Computed values

- AsCuGa₂S₂ (#119): PBEsol+D3(BJ) V/N 19 Å³ per atom
- Ag₂C₃CuN₃S₃ (#8): PBEsol V/N 20 Å³ per atom
- KLaSn2O6 (C2/m): HSE06 calculated lowest direct band-gap energy E_dir 4.355 eV, Hill shear modulus 34.74 GPa, isotropic Young's modulus in the Voigt–Reuss–Hill (VRH) scheme 92.64 GPa, Hill-averaged Poisson ratio 0.334, longitudinal sound speed in the polycrystalline material 5.522 km s⁻¹, transverse wave speed cT in a polycrystalline solid 2.760 km s⁻¹
- AuSiSn₂Sr (#107): rev-vdW-DF2 second-order elastic constant C33 84.52 GPa, second-order elastic constant C44 28.10 GPa, Hill-averaged Poisson ratio 0.364, longitudinal sound speed in the polycrystalline material 3.360 km s⁻¹, transverse wave speed cT in a polycrystalline solid 1.552 km s⁻¹, Debye characteristic temperature from elastic data 176.9 K
- In₂IrLa (#63): SOGGA V/N 22 Å³ per atom
- Cu2CdSiSe4 (Pmn21), +2.25% shear strain between [100] and [001]: PBEsol calculated lowest direct band-gap energy E_dir 0.374 eV
- CaSnS2 (P4/mmm), -1.5% biaxial strain in the (001) plane: r2SCAN+rVV10 V/N 23 Å³ per atom
- Ga2AlN2As (Imm2): mBEEF E_f -0.5 eV per atom
- ordered AlP₀.₇₅As₀.₂₅ (#115), (001) biaxial strain, ε = +1%: PBEsol V/N 21 Å³ per atom
- GeO₄Zr (#65): PBEsol low-frequency dielectric constant 24
- ordered Na₀.₅Li₁.₅BF₅ (#12), (001) biaxial strain, ε = +0.5%: PBEsol (remark: without LO-TO splitting) highest-frequency Γ mode without LO–TO splitting 1072 cm-1
- Ag₃Pt₅ (#166): MS0 E_f 0.0 eV per atom